Simulation summary

| Formula | Symmetry | Method | Compression modulus [GPa] |
|---|---|---|---|
| monoclinic Zr3NbP8 | Pm, #6 | r2SCAN | 138 |
| monoclinic Ca8Au3Si12 | P2, #3 | r2SCAN | 70 |
| trigonal MgScHfN3 | P3112, #151 | r2SCAN | 208 |
| rhombohedral NiTi(BO3)2 | R-3, #148 | r2SCAN+U | 181 |